DFT-PBE run on Sn3PbTe4 (Pm-3m) (remark: doubtful: the cell and its end members may not have kept one structure) finished: energy relative to the composition-weighted average of SnTe and PbTe in their Fm3̄m forms = 4.701 meV per atom